compound, space group, theory, remark, result
cubic CaMg, "Pm-3m, cubic", HSE12+SOC, doubtful, avg. Fermi velocity vF 7.696 10⁵ m/s; Poisson's ratio from the Hill-averaged bulk and shear moduli 0.253
Zr4C2TeSe, P-6m2, r²SCAN, -, theoretical bandgap 0.0 eV
LaLu2Ni4Zn2, C2/m, GGA-PBEsol, -, density of states within about 0.2 eV of the Fermi energy 0.649 states/eV per atom
tetragonal BiBr2Ca3Cl, "P4/mmm, tetragonal", optB88-vdW, -, CBM effective mass 0.39 m_0